Relaxed structures from a DFT study of these cases:
- B on Si's site with added H near the interface of HfO2 on Si(001)
- B on Si's site near the interface of HfO2 on Si(001)

They can include metastable forms and reference structures, such as a clean host or a free molecule. Learned potentials proposed many of the starting structures, and made any amorphous part.

A periodic cell (BH5Hf39O90Si103, charge -1, net moment 1 μB), relaxed in r2SCAN:
238
Lattice="10.8885 0 0 0 10.8885 0 -0.3885 -0.5417 31.6355" pbc="T T T"
O 1.352 9.353 0.162
O 1.207 4.155 0.286
Si 7.65 8.391 0.395
Si 0.175 10.476 0.404
Si 5.384 10.729 0.449
Si 2.416 3.074 0.559
Si 5.845 4.975 0.728
Si 10.877 5.191 0.659
Si 2.411 8.224 0.704
Si 7.462 3.182 0.753
Si 1.244 1.313 1.692
Si 9.344 9.48 1.711
Si 6.555 1.348 1.874
Si 9.318 4.031 1.946
Si 3.993 4.105 1.942
Si 6.707 6.799 1.906
Si 3.945 9.51 1.894
Si 1.151 6.751 1.982
Si 8.034 -0.012 3.133
Si 2.562 0.018 3.198
Si 10.741 2.606 3.167
Si 5.295 8.129 3.247
Si 10.644 8.155 3.225
Si 5.234 2.665 3.316
Si 2.601 5.445 3.287
Si 8.062 5.477 3.316
Si 6.68 9.524 4.546
Si 9.373 1.307 4.571
Si 1.211 4.017 4.554
Si 6.644 4.074 4.611
Si 3.925 6.807 4.648
Si 1.171 9.525 4.553
Si 3.886 1.315 4.657
Si 9.394 6.807 4.681
Si 8.025 2.693 5.941
Si 5.301 -0.048 5.951
Si 10.712 -0.033 5.96
Si 2.543 2.697 5.984
Si 5.281 5.427 5.991
Si 10.776 5.401 5.953
Si 2.536 8.169 5.955
Si 7.999 8.183 5.964
Si 1.184 1.33 7.327
Si 6.651 1.332 7.316
Si 9.395 4.055 7.305
Si 1.218 6.771 7.341
Si 6.639 6.831 7.32
Si 3.927 9.493 7.324
Si 3.917 4.054 7.353
Si 9.358 9.507 7.351
Si 8.043 5.473 8.609
Si 2.571 -0.022 8.659
Si 7.98 -0.031 8.708
Si 5.295 2.681 8.696
Si 10.746 2.71 8.691
Si 2.57 5.416 8.724
Si 5.261 8.135 8.719
Si 10.725 8.133 8.687
Si 9.398 1.313 10.027
Si 6.666 4.153 9.954
Si 1.226 9.493 10.019
Si 3.896 1.325 10.062
Si 1.218 4.041 10.099
Si 3.949 6.736 10.108
Si 9.37 6.769 10.059
Si 6.6 9.515 10.099
Si 8.182 2.906 11.229
Si -0.112 -0.025 11.371
Si 10.733 5.412 11.429
Si 2.547 8.115 11.392
Si 7.95 8.087 11.395
Si 5.176 -0.052 11.463
Si 2.597 2.689 11.471
Si 5.298 5.331 11.46
H 6.881 2.199 11.802
Si 9.351 9.501 12.614
Si 1.209 1.317 12.813
Si 1.262 6.731 12.774
Si 6.624 6.713 12.827
Si 3.836 9.452 12.83
Si 4.081 3.868 12.905
Si 9.384 4.089 12.862
Si 6.223 1.371 13.037
Si 7.987 0.103 13.793
Si 10.687 8.132 13.965
Si 2.71 5.359 14.091
Si 2.567 0.001 14.228
Si -0.108 2.718 14.188
B 5.203 2.693 14.182
Si 7.926 5.321 14.245
Si 5.218 8.074 14.153
Si 6.677 9.62 15.13
Si 9.235 1.337 15.321
Si 9.443 6.739 15.411
Si 1.122 9.426 15.43
Si 4.07 1.441 15.456
Si 6.409 3.853 15.459
Si 1.325 4.099 15.527
Si 3.926 6.703 15.656
Si 8.109 8.352 16.395
Si 10.32 10.597 16.537
Si 1.978 7.615 16.647
Si 5.536 0.019 16.713
Si 7.624 2.304 16.748
Si 0.333 5.872 16.701
Si 2.926 2.952 16.876
Si 5.147 5.144 17.073
O 9.171 9.483 17.19
O 6.966 7.678 17.3
O 6.655 1.077 17.356
O 4.009 4.009 17.645
H 8.293 2.943 17.913
O 4.96 9.917 17.926
O 10.582 0.417 18.012
H 2.148 8.044 18.055
O -0.013 5.418 18.221
O 2.36 2.274 18.265
O 5.794 5.712 18.484
Hf 5.966 8 18.993
Hf 9.215 10.225 19.282
Hf 0.983 1.383 19.431
O 7.699 8.983 19.397
O 1.66 10.282 19.534
O 3.904 7.88 19.556
Hf 3.669 9.996 19.667
O 10.571 2.834 19.771
O 8.582 6.154 19.839
O 8.08 0.895 19.869
O 4.306 1.061 19.931
Hf 10.115 4.855 19.945
O 5.957 3.001 20.016
Hf 3.917 3.17 20.135
O 10.097 8.742 20.295
Hf 6.816 4.955 20.389
O 2.459 4.554 20.463
O 8.492 3.774 20.619
O 5.474 9.73 20.599
Hf 6.235 0.909 20.744
O 6.504 7.12 20.704
O 10.476 0.372 20.772
O 2.067 1.965 21.049
O 4.799 5.061 21.003
Hf 3.33 6.615 21.109
Hf 8.366 7.838 21.146
Hf 9.204 2.013 21.351
O 0.335 5.272 21.536
Hf 0.85 9.579 21.459
O 1.51 7.643 21.565
O 2.943 10.071 21.619
O 7.602 9.9 21.882
O 7.309 1.945 22.157
O 4.024 2.894 22.203
Hf 1.661 3.801 22.26
O 4.416 7.664 22.305
O 9.13 6.353 22.412
O -0.233 2.819 22.547
O 6.885 4.963 22.456
O 5.243 0.486 22.625
Hf 3.199 0.88 22.704
Hf 5.683 9.12 22.727
O 10.174 8.736 22.846
O 3.033 5.432 22.914
Hf 0.154 6.763 22.986
Hf 5.014 4.523 23.181
O 7.394 7.96 23.227
O 1.059 -0.258 23.259
O 9.203 0.769 23.4
O 2.033 2.251 23.665
Hf 8.609 9.75 23.698
O 0.861 5.039 24.05
Hf 7.819 6.007 23.995
Hf 0.202 1.476 24.073
Hf 6.791 1.492 24.066
O 1.639 7.725 24.335
O 6.002 3.252 24.353
O 6.651 10.359 24.427
O 3.306 -0.248 24.468
O 5.711 5.986 24.501
O 4.958 8.584 24.74
O 9.932 6.655 24.831
Hf 2.618 5.981 24.93
O 3.659 4.224 25.081
O 8.537 4.42 25.2
Hf 1.661 9.582 25.237
O 0.241 2.857 25.53
O 5.125 1.354 25.579
O 8.849 9.614 25.693
O 0.731 0.403 25.788
O 7.985 1.514 25.759
Hf 10.508 4.802 25.754
O 7.643 7.041 25.828
Hf 4.797 10.282 25.864
Hf 5.666 7.254 26.084
Hf 4.361 2.988 26.413
O 1.406 5.647 26.532
O 3.654 6.82 26.484
Hf 9.406 7.772 26.555
O 0.345 8.712 26.714
Hf 7.788 3.287 26.835
O 3.063 9.486 26.763
O 5.926 4.179 26.887
O 6.227 9.2 27.038
Hf 8.005 -0.132 27.299
O 2.495 2.691 27.35
O 9.766 3.379 27.349
Hf 0.472 1.824 27.351
O 9.889 5.992 27.503
O 4.496 0.331 27.928
O 9.819 0.488 27.858
O 7.103 1.705 28.019
Hf 2.316 6.651 28.101
O 6.107 6.733 28.11
O 8.895 8.892 28.208
O 1.434 0.215 28.544
O 7.819 4.331 28.733
O 3.663 5.284 28.685
Hf -0.072 9.715 28.683
O 4.726 2.95 28.769
Hf 3.125 9.922 28.769
Hf 5.845 4.886 28.878
Hf 10.073 4.621 29.016
O 1.646 8.451 28.977
O 0.515 2.968 29.093
O 6.942 -0.443 29.177
Hf 2.489 3.615 29.167
O 1.187 5.359 29.176
Hf 6.38 8.48 29.175
Hf 5.634 1.164 29.275
O 4.403 8.477 29.266
O 7.497 7.369 30.501
O 10.223 10.226 30.517
O 4.47 0.004 30.674
O 2.774 2.431 30.751
O 5.379 4.861 30.801
H 7.281 2.292 30.909
O 9.778 5.105 30.918
H 2.673 6.999 31.185
O 6.11 9.037 31.601

A periodic cell (BH5Hf39O90Si103), relaxed in r2SCAN:
238
Lattice="10.8885 0 0 0 10.8885 0 -0.3885 -0.5417 31.6355" pbc="T T T"
O 1.33 9.351 0.16
O 1.188 4.15 0.279
Si 7.638 8.389 0.387
Si 0.16 10.481 0.397
Si 5.362 10.719 0.43
Si 2.403 3.077 0.544
Si 10.864 5.193 0.648
Si 7.443 3.181 0.74
Si 5.829 4.977 0.72
Si 2.392 8.222 0.691
Si 1.231 1.317 1.678
Si 9.325 9.483 1.697
Si 6.53 1.343 1.853
Si 9.3 4.032 1.927
Si 3.972 4.112 1.927
Si 6.691 6.799 1.896
Si 3.926 9.508 1.879
Si 1.134 6.751 1.97
Si 8.011 -0.015 3.116
Si 10.722 2.607 3.147
Si 2.546 0.02 3.178
Si 5.279 8.13 3.23
Si 10.624 8.158 3.207
Si 5.21 2.667 3.291
Si 2.582 5.447 3.274
Si 8.045 5.476 3.298
Si 9.35 1.31 4.547
Si 1.186 4.02 4.533
Si 1.152 9.53 4.527
Si 6.661 9.52 4.533
Si 3.865 1.322 4.636
Si 6.621 4.073 4.583
Si 3.906 6.812 4.626
Si 9.375 6.81 4.66
Si 5.286 -0.036 5.925
Si 10.693 -0.03 5.934
Si 7.997 2.693 5.912
Si 10.752 5.403 5.932
Si 2.514 8.175 5.925
Si 2.511 2.699 5.964
Si 5.263 5.429 5.964
Si 7.98 8.174 5.956
Si 1.145 1.341 7.309
Si 6.636 1.333 7.298
Si 3.894 4.059 7.317
Si 9.358 4.06 7.273
Si 1.195 6.781 7.31
Si 6.623 6.811 7.31
Si 3.902 9.51 7.282
Si 9.344 9.511 7.327
Si 2.542 -0.016 8.63
Si 8.007 5.436 8.623
Si 7.982 -0.021 8.694
Si 5.268 2.692 8.662
Si 10.675 2.703 8.669
Si 2.549 5.425 8.688
Si 10.704 8.135 8.669
Si 5.251 8.164 8.668
Si 3.894 1.317 10.017
Si 1.153 4.062 10.03
Si 6.668 4.068 9.98
Si 3.918 6.791 10.041
Si 9.343 6.767 10.033
Si 1.204 9.509 9.996
Si 9.326 1.359 10.059
Si 6.59 9.525 10.063
Si -0.138 -0.004 11.353
Si 5.236 0.016 11.447
Si 2.5 2.652 11.366
Si 7.958 2.733 11.415
Si 5.345 5.431 11.357
Si 10.701 5.417 11.418
Si 7.939 8.101 11.378
Si 2.555 8.165 11.378
Si 3.797 4.178 12.577
Si 9.324 9.528 12.607
Si 1.203 6.806 12.726
Si 1.194 1.315 12.819
Si 6.462 1.539 12.799
Si 9.347 4.059 12.802
Si 6.634 6.731 12.835
Si 3.882 9.494 12.798
H 4.459 3.246 13.728
Si 7.948 0.09 13.82
Si 10.662 8.174 13.982
Si 2.605 5.459 14.112
Si 2.598 0.003 14.217
Si -0.135 2.725 14.171
Si 7.957 5.318 14.234
Si 5.219 8.087 14.151
B 5.419 2.533 14.296
Si 6.709 9.573 15.158
Si 9.254 1.306 15.318
Si 9.466 6.725 15.416
Si 1.154 9.428 15.437
Si 4.13 1.376 15.483
Si 6.489 3.858 15.507
Si 1.326 4.063 15.513
Si 3.946 6.71 15.654
Si 8.135 8.316 16.436
Si 10.345 10.582 16.562
Si 0.356 5.845 16.711
Si 1.996 7.606 16.658
Si 5.585 -0.03 16.751
Si 7.681 2.271 16.788
Si 2.954 2.915 16.856
Si 5.157 5.127 17.088
O 9.202 9.458 17.199
O 6.982 7.641 17.321
O 6.693 1.051 17.367
O 4.01 3.993 17.61
O 4.995 9.88 17.95
O 10.586 0.412 18.025
H 8.348 2.894 17.959
H 2.16 8.026 18.068
O 2.337 2.227 18.203
O 0.006 5.406 18.225
O 5.776 5.701 18.497
Hf 5.978 7.987 19.02
Hf 9.232 10.22 19.305
Hf 1.004 1.382 19.446
O 7.716 8.975 19.397
O 1.676 10.274 19.538
O 3.916 7.873 19.564
Hf 3.683 9.992 19.692
O 10.59 2.83 19.776
O 8.594 6.141 19.839
O 8.099 0.893 19.88
O 4.339 1.053 19.92
O 5.989 2.997 20.026
Hf 10.13 4.848 19.963
Hf 3.957 3.163 20.197
O 10.114 8.732 20.305
Hf 6.841 4.941 20.421
O 2.488 4.546 20.471
O 8.517 3.767 20.649
O 5.492 9.714 20.612
O 6.522 7.107 20.721
O 10.496 0.367 20.779
Hf 6.259 0.884 20.763
O 2.103 1.966 21.05
O 4.824 5.049 21.033
Hf 3.345 6.608 21.126
Hf 8.384 7.835 21.159
Hf 9.221 2.001 21.374
O 0.358 5.273 21.539
Hf 0.867 9.574 21.472
O 1.531 7.639 21.572
O 2.961 10.064 21.628
O 7.627 9.898 21.879
O 7.32 1.934 22.175
O 4.061 2.875 22.233
Hf 1.674 3.803 22.273
O 4.433 7.658 22.317
O 9.15 6.349 22.411
O 6.91 4.946 22.479
O 5.254 0.465 22.635
O -0.212 2.82 22.552
Hf 3.21 0.864 22.733
Hf 5.703 9.112 22.746
O 3.048 5.426 22.924
O 10.198 8.737 22.854
Hf 0.172 6.764 22.995
Hf 5.033 4.524 23.211
O 7.42 7.96 23.23
O 1.086 -0.248 23.258
O 9.233 0.767 23.394
O 2.051 2.255 23.672
Hf 8.63 9.753 23.707
Hf 7.845 6.007 24.007
Hf 0.221 1.477 24.084
Hf 6.797 1.488 24.085
O 0.876 5.039 24.055
O 1.653 7.726 24.341
O 6.014 3.252 24.391
O 6.68 10.354 24.429
O 3.316 -0.255 24.484
O 5.736 5.99 24.507
O 4.976 8.587 24.748
O 9.947 6.655 24.834
Hf 2.631 5.986 24.942
O 3.678 4.232 25.087
O 8.557 4.42 25.206
Hf 1.672 9.576 25.258
O 0.263 2.859 25.537
O 5.136 1.342 25.581
O 8.874 9.616 25.698
O 0.742 0.4 25.793
O 8.006 1.513 25.759
Hf 10.527 4.803 25.762
O 7.662 7.046 25.832
Hf 4.801 10.276 25.885
Hf 5.685 7.254 26.091
Hf 4.386 2.99 26.411
O 1.423 5.655 26.541
O 3.671 6.828 26.485
Hf 9.422 7.772 26.564
O 0.362 8.707 26.728
Hf 7.805 3.289 26.838
O 3.07 9.487 26.78
O 5.944 4.185 26.894
O 6.242 9.199 27.044
Hf 8.022 -0.135 27.303
O 2.516 2.693 27.346
Hf 0.489 1.826 27.358
O 9.782 3.381 27.352
O 9.904 5.991 27.506
O 4.507 0.329 27.933
O 9.832 0.493 27.861
O 7.107 1.701 28.012
Hf 2.34 6.666 28.111
O 6.13 6.732 28.109
O 8.909 8.896 28.211
O 1.445 0.22 28.55
O 7.835 4.325 28.737
O 3.683 5.29 28.679
Hf -0.058 9.72 28.689
O 4.742 2.952 28.772
Hf 3.136 9.931 28.797
Hf 5.865 4.889 28.879
Hf 10.094 4.625 29.016
O 1.656 8.462 28.996
O 0.537 2.976 29.092
O 6.95 -0.443 29.186
Hf 2.512 3.623 29.159
O 1.207 5.369 29.18
O 4.4 8.455 29.249
Hf 6.38 8.48 29.172
Hf 5.648 1.165 29.274
O 7.494 7.364 30.497
O 10.214 10.241 30.514
O 4.441 -0.019 30.65
O 2.779 2.436 30.747
O 5.37 4.868 30.798
H 7.267 2.294 30.897
O 9.773 5.12 30.911
H 2.657 6.997 31.175
O 6.094 9.03 31.591

A periodic cell (BH5Hf39O90Si103), relaxed in r2SCAN:
238
Lattice="10.8885 0 0 0 10.8885 0 -0.3885 -0.5417 31.6355" pbc="T T T"
O 1.347 9.357 0.159
O 1.2 4.154 0.284
Si 7.649 8.395 0.388
Si 0.171 10.482 0.395
Si 5.378 10.728 0.437
Si 2.414 3.078 0.546
Si 10.874 5.195 0.65
Si 7.459 3.186 0.741
Si 5.844 4.98 0.719
Si 2.408 8.227 0.691
Si 1.241 1.318 1.68
Si 9.34 9.486 1.699
Si 6.548 1.351 1.859
Si 9.313 4.035 1.933
Si 3.99 4.115 1.926
Si 6.705 6.803 1.897
Si 3.94 9.513 1.882
Si 1.149 6.756 1.968
Si 8.028 -0.009 3.118
Si 2.558 0.023 3.181
Si 10.735 2.61 3.151
Si 5.293 8.135 3.232
Si 10.641 8.161 3.208
Si 5.228 2.675 3.296
Si 2.601 5.452 3.27
Si 8.06 5.481 3.302
Si 1.208 4.022 4.529
Si 1.166 9.532 4.534
Si 6.676 9.528 4.532
Si 3.877 1.33 4.634
Si 9.365 1.312 4.554
Si 6.641 4.077 4.592
Si 3.921 6.816 4.629
Si 9.393 6.814 4.662
Si 5.3 -0.024 5.922
Si 10.708 -0.027 5.942
Si 8.018 2.697 5.926
Si 10.78 5.407 5.925
Si 2.529 8.176 5.934
Si 2.523 2.701 5.97
Si 5.277 5.432 5.967
Si 7.997 8.182 5.951
Si 1.16 1.341 7.322
Si 6.643 1.341 7.306
Si 3.907 4.062 7.321
Si 9.408 4.055 7.272
Si 1.21 6.778 7.32
Si 6.644 6.817 7.303
Si 3.916 9.526 7.277
Si 9.355 9.515 7.331
Si 2.558 -0.011 8.642
Si 8.061 5.449 8.591
Si 7.991 -0.015 8.695
Si 5.269 2.697 8.677
Si 10.713 2.706 8.703
Si 2.558 5.411 8.701
Si 10.718 8.137 8.672
Si 5.273 8.183 8.652
Si 6.73 4.078 9.933
Si 3.895 1.321 10.047
Si 3.912 6.83 10.012
Si 9.367 6.766 10.04
Si 1.21 9.509 10.003
Si 9.325 1.364 10.067
Si 1.201 4.047 10.091
Si 6.601 9.53 10.066
Si 5.496 5.59 11.214
Si 10.732 -0.02 11.351
Si 7.946 2.732 11.427
Si 10.712 5.405 11.43
Si 7.951 8.103 11.375
Si 2.555 8.164 11.393
Si 5.243 0.011 11.452
Si 2.528 2.628 11.46
H 4.639 4.447 11.894
Si 9.33 9.514 12.621
Si 1.247 6.752 12.737
Si 1.159 1.281 12.828
Si 6.419 1.561 12.809
Si 9.342 4.055 12.809
Si 3.875 9.5 12.807
Si 6.653 6.756 12.867
Si 3.875 3.675 13.106
Si 7.931 0.1 13.809
Si 10.681 8.137 13.981
Si 2.662 5.392 14.131
Si 2.57 -0.006 14.231
B 5.251 2.642 14.168
Si -0.148 2.717 14.182
Si 7.94 5.3 14.246
Si 5.197 8.09 14.166
Si 6.683 9.595 15.154
Si 9.22 1.317 15.323
Si 4.094 1.417 15.449
Si 9.439 6.728 15.42
Si 1.129 9.422 15.445
Si 6.406 3.85 15.461
Si 1.301 4.069 15.536
Si 3.923 6.709 15.676
Si 8.108 8.332 16.428
Si 10.318 10.591 16.558
Si 5.54 0 16.731
Si 0.327 5.856 16.721
Si 1.97 7.609 16.672
Si 7.622 2.298 16.759
Si 2.931 2.923 16.869
Si 5.141 5.131 17.089
O 9.178 9.466 17.197
O 6.956 7.655 17.314
O 6.649 1.074 17.357
O 3.993 3.999 17.623
H 8.289 2.941 17.922
O 4.954 9.905 17.931
O 10.571 0.414 18.023
H 2.135 8.023 18.082
O 2.34 2.23 18.227
O -0.013 5.409 18.234
O 5.777 5.697 18.495
Hf 5.964 7.992 19.021
Hf 9.217 10.22 19.304
Hf 0.987 1.38 19.448
O 7.704 8.973 19.395
O 1.659 10.273 19.536
O 3.903 7.874 19.559
Hf 3.667 9.994 19.683
O 10.573 2.828 19.776
O 8.578 6.14 19.838
O 8.083 0.894 19.875
O 4.318 1.054 19.929
O 5.97 2.995 20.023
Hf 10.113 4.846 19.969
Hf 3.936 3.163 20.183
O 10.101 8.731 20.301
Hf 6.825 4.941 20.413
O 2.47 4.545 20.47
O 8.499 3.765 20.647
O 5.481 9.715 20.598
O 6.508 7.108 20.718
O 10.479 0.365 20.78
Hf 6.242 0.891 20.757
O 4.808 5.05 21.024
O 2.082 1.962 21.053
Hf 3.331 6.607 21.121
Hf 8.373 7.832 21.156
Hf 9.206 2 21.372
O 0.346 5.27 21.542
Hf 0.854 9.571 21.469
O 1.517 7.637 21.569
O 2.946 10.063 21.624
O 7.614 9.893 21.875
O 7.306 1.934 22.171
O 4.042 2.878 22.226
Hf 1.663 3.8 22.273
O 4.419 7.66 22.311
O 9.137 6.344 22.409
O 6.894 4.947 22.473
O 5.242 0.464 22.629
O -0.226 2.817 22.552
Hf 3.199 0.864 22.725
Hf 5.691 9.111 22.738
O 10.183 8.732 22.849
O 3.037 5.428 22.921
Hf 0.16 6.761 22.993
Hf 5.019 4.522 23.203
O 7.407 7.956 23.228
O 1.071 -0.255 23.259
O 9.216 0.765 23.393
O 2.038 2.25 23.672
Hf 8.617 9.749 23.703
Hf 7.831 6.003 24.003
Hf 0.208 1.473 24.082
Hf 6.788 1.486 24.082
O 0.866 5.036 24.054
O 1.642 7.724 24.338
O 5.998 3.248 24.384
O 6.668 10.353 24.425
O 3.307 -0.256 24.48
O 5.722 5.987 24.504
O 4.967 8.584 24.742
O 9.936 6.653 24.832
Hf 2.622 5.984 24.938
O 3.665 4.229 25.082
O 8.546 4.417 25.203
Hf 1.663 9.576 25.252
O 0.251 2.856 25.535
O 5.13 1.339 25.581
O 8.864 9.614 25.695
O 0.734 0.398 25.792
O 7.997 1.512 25.758
Hf 10.516 4.8 25.759
O 7.651 7.041 25.83
Hf 4.794 10.274 25.878
Hf 5.675 7.252 26.087
Hf 4.378 2.989 26.404
O 1.412 5.65 26.538
O 3.662 6.824 26.485
Hf 9.411 7.77 26.56
O 0.353 8.705 26.725
Hf 7.797 3.288 26.837
O 3.064 9.483 26.775
O 5.936 4.185 26.89
O 6.235 9.199 27.04
Hf 8.014 -0.133 27.299
O 2.509 2.692 27.344
Hf 0.482 1.824 27.356
O 9.774 3.379 27.352
O 9.895 5.99 27.504
O 4.5 0.328 27.93
O 9.826 0.49 27.859
O 7.103 1.703 28.012
Hf 2.325 6.659 28.106
O 6.119 6.734 28.108
O 8.899 8.893 28.209
O 1.439 0.216 28.548
O 7.827 4.328 28.735
O 3.673 5.29 28.682
Hf -0.065 9.717 28.683
O 4.735 2.953 28.769
Hf 3.13 9.925 28.786
Hf 5.856 4.889 28.875
Hf 10.085 4.623 29.015
O 1.652 8.456 28.99
O 0.529 2.972 29.092
O 6.947 -0.441 29.181
Hf 2.504 3.619 29.157
O 1.197 5.364 29.179
Hf 6.385 8.482 29.169
Hf 5.64 1.165 29.271
O 4.407 8.47 29.262
O 7.5 7.37 30.498
O 10.218 10.234 30.514
O 4.456 -0.004 30.664
O 2.78 2.435 30.746
O 5.377 4.871 30.798
H 7.286 2.296 30.901
O 9.776 5.115 30.914
H 2.674 7.004 31.174
O 6.108 9.038 31.6

A periodic cell (BH5Hf39O90Si103), relaxed in r2SCAN:
238
Lattice="10.8885 0 0 0 10.8885 0 -0.3885 -0.5417 31.6355" pbc="T T T"
O 1.343 9.34 0.159
O 1.203 4.14 0.278
Si 7.648 8.377 0.379
Si 0.172 10.468 0.398
Si 5.375 10.713 0.43
Si 2.417 3.064 0.539
Si 7.46 3.17 0.735
Si 5.841 4.963 0.72
Si 10.878 5.18 0.651
Si 2.407 8.211 0.686
Si 1.247 1.303 1.677
Si 9.339 9.465 1.694
Si 6.552 1.33 1.849
Si 9.316 4.016 1.928
Si 3.99 4.092 1.929
Si 6.707 6.785 1.892
Si 3.943 9.494 1.877
Si 1.153 6.737 1.968
Si 8.028 -0.03 3.113
Si 10.739 2.592 3.147
Si 2.563 0.005 3.176
Si 5.294 8.114 3.227
Si 10.642 8.14 3.204
Si 5.233 2.647 3.291
Si 2.599 5.431 3.272
Si 8.062 5.462 3.297
Si 9.369 1.292 4.545
Si 1.204 4.004 4.534
Si 1.171 9.511 4.525
Si 6.679 9.504 4.529
Si 3.888 1.301 4.633
Si 6.644 4.053 4.582
Si 3.925 6.794 4.626
Si 9.396 6.791 4.659
Si 5.303 -0.061 5.928
Si 10.712 -0.048 5.928
Si 8.024 2.677 5.915
Si 10.772 5.386 5.936
Si 2.532 8.155 5.928
Si 7.999 8.157 5.948
Si 2.54 2.684 5.958
Si 5.28 5.404 5.959
Si 1.179 1.316 7.295
Si 6.651 1.319 7.291
Si 3.911 4.045 7.323
Si 9.39 4.035 7.285
Si 1.216 6.76 7.316
Si 6.648 6.782 7.296
Si 3.926 9.479 7.291
Si 9.364 9.491 7.319
Si 2.562 -0.038 8.627
Si 8.027 5.416 8.62
Si 8 -0.037 8.676
Si 5.287 2.674 8.664
Si 10.748 2.693 8.668
Si 2.567 5.408 8.704
Si 5.262 8.099 8.666
Si 10.721 8.117 8.669
Si 3.88 1.327 10.014
Si 9.386 1.33 10.013
Si 6.652 4.088 9.981
Si 9.366 6.743 10.031
Si 1.224 9.487 9.996
Si 6.619 9.469 10.021
Si 1.215 4.032 10.077
Si 3.946 6.739 10.08
Si 8.062 2.784 11.318
Si 5.188 -0.081 11.357
Si -0.113 -0.02 11.351
Si 5.297 5.342 11.442
Si 10.732 5.401 11.421
Si 2.567 8.136 11.382
Si 7.953 8.069 11.373
Si 2.596 2.683 11.458
Si 6.727 1.277 12.46
Si 9.402 9.441 12.587
Si 1.277 6.73 12.747
Si 1.207 1.32 12.801
Si 9.365 4.069 12.823
Si 6.623 6.716 12.816
Si 3.869 9.477 12.82
Si 4.056 3.911 12.885
H 6.038 2.088 13.7
Si 8.042 -0.013 13.819
Si -0.166 8.111 13.983
Si 2.687 5.369 14.115
Si 2.577 0.019 14.22
Si -0.118 2.726 14.173
Si 7.939 5.334 14.234
Si 5.214 8.071 14.153
B 5.111 2.843 14.303
Si 6.649 9.613 15.151
Si 9.224 1.346 15.3
Si 9.426 6.758 15.423
Si 1.127 9.452 15.438
Si 4.046 1.474 15.473
Si 6.414 3.942 15.518
Si 1.291 4.111 15.535
Si 3.902 6.732 15.664
Si 8.088 8.366 16.43
Si 10.309 -0.268 16.554
Si 5.519 0.05 16.723
Si 7.622 2.325 16.744
Si 0.31 5.889 16.726
Si 1.96 7.64 16.672
Si 2.899 2.985 16.895
Si 5.118 5.199 17.115
O 9.168 9.496 17.191
O 6.654 1.1 17.34
O 6.949 7.68 17.324
O 3.981 4.05 17.632
H 8.331 2.935 17.899
O 4.937 9.95 17.919
O 10.567 0.443 18.017
H 2.14 8.052 18.082
O -0.016 5.431 18.24
O 2.342 2.288 18.265
O 5.753 5.752 18.524
Hf 5.96 8.017 19.038
Hf 9.212 10.245 19.302
O 7.705 8.995 19.4
Hf 0.978 1.406 19.456
O 1.651 10.301 19.532
O 3.896 7.902 19.564
Hf 3.659 10.019 19.679
O 10.56 2.851 19.779
O 8.568 6.164 19.842
O 8.073 0.914 19.877
O 4.309 1.078 19.936
O 5.961 3.022 20.021
Hf 10.103 4.87 19.973
Hf 3.925 3.185 20.184
O 10.101 8.755 20.295
Hf 6.817 4.967 20.428
O 2.463 4.569 20.478
O 5.477 9.74 20.591
O 8.49 3.788 20.651
O 6.506 7.14 20.739
O 10.471 0.387 20.781
Hf 6.232 0.916 20.76
O 4.801 5.073 21.036
O 2.07 1.982 21.061
Hf 3.323 6.629 21.126
Hf 8.377 7.859 21.165
Hf 9.197 2.022 21.376
O 0.338 5.288 21.547
Hf 0.847 9.59 21.469
O 1.508 7.656 21.572
O 2.937 10.084 21.62
O 7.61 9.907 21.879
O 7.296 1.955 22.175
O 4.033 2.897 22.228
Hf 1.656 3.819 22.28
O 4.408 7.685 22.315
O 9.13 6.359 22.412
O 6.887 4.96 22.483
O 5.236 0.479 22.631
O -0.234 2.836 22.556
Hf 3.192 0.881 22.727
Hf 5.689 9.126 22.74
O 10.17 8.746 22.842
O 3.029 5.45 22.926
Hf 0.153 6.777 22.997
Hf 5.008 4.54 23.21
O 7.405 7.975 23.24
O 1.061 -0.241 23.261
O 9.208 0.784 23.395
O 2.032 2.266 23.676
Hf 8.61 9.768 23.71
Hf 7.826 6.02 24.01
Hf 0.201 1.49 24.084
Hf 6.782 1.503 24.088
O 0.86 5.053 24.058
O 1.632 7.742 24.34
O 5.981 3.261 24.391
O 6.663 10.37 24.426
O 3.3 -0.24 24.481
O 5.718 6.004 24.508
O 4.964 8.599 24.744
O 9.93 6.668 24.835
Hf 2.614 6.004 24.944
O 3.657 4.25 25.084
O 8.541 4.431 25.209
Hf 1.657 9.592 25.255
O 0.245 2.871 25.538
O 5.126 1.35 25.587
O 8.857 9.627 25.7
O 0.725 0.413 25.793
O 7.991 1.526 25.762
Hf 10.511 4.815 25.764
O 7.647 7.053 25.837
Hf 4.787 10.286 25.882
Hf 5.67 7.267 26.092
Hf 4.378 3.006 26.402
O 1.408 5.668 26.543
O 3.657 6.841 26.488
Hf 9.406 7.782 26.566
O 0.346 8.721 26.726
Hf 7.796 3.3 26.845
O 3.057 9.498 26.777
O 5.936 4.197 26.893
O 6.228 9.21 27.044
Hf 8.009 -0.123 27.307
O 2.506 2.705 27.342
Hf 0.479 1.837 27.358
O 9.774 3.392 27.356
O 9.891 6.003 27.509
O 4.497 0.335 27.936
O 9.821 0.504 27.864
O 7.099 1.712 28.018
Hf 2.329 6.672 28.114
O 6.115 6.742 28.11
O 8.894 8.907 28.213
O 1.436 0.228 28.548
O 7.825 4.336 28.741
O 3.674 5.298 28.683
Hf -0.068 9.729 28.684
O 4.732 2.96 28.763
Hf 3.126 9.936 28.793
Hf 5.855 4.898 28.879
Hf 10.088 4.634 29.019
O 1.646 8.468 28.992
O 0.53 2.982 29.093
O 6.94 -0.434 29.186
Hf 2.506 3.626 29.157
O 1.198 5.374 29.182
Hf 6.374 8.488 29.174
Hf 5.635 1.174 29.275
O 4.393 8.465 29.252
O 7.495 7.356 30.487
O 10.219 10.232 30.518
O 4.448 -0.015 30.659
O 2.784 2.429 30.738
O 5.368 4.858 30.8
H 7.284 2.286 30.893
O 9.777 5.111 30.92
H 2.669 6.989 31.167
O 6.104 9.021 31.584
